Computed values

formula; case; theory; remark; ΔEB(O 1s, initial state) with respect to the pristine-film O average [eV]; initial-state ΔBE(O 1s) vs. the same atom without the defect [eV]
amorphous InGaZnO4 generated with a cooling rate of 3 K/ps; "O atom (bonded to 2 In, 1 Ga and 1 Zn; 2.95 Å from the defect) at an O vacancy holding one H (charge +1; as H on metal; the missing O was bonded to 2 In, 1 Ga and 1 Zn; nearest metals In at 2.1 Å, Zn at 2.2 Å, Ga at 2.2 Å, In at 2.8 Å and Ga at 3.3 Å)"; r²SCAN; "not checked against measurements; a learned potential made the glass; includes a lasting rearrangement of the glass; without the cell's charged background, about 0.2 eV higher per unit of positive charge; with the core hole its sign may differ"; -0.09; -0.06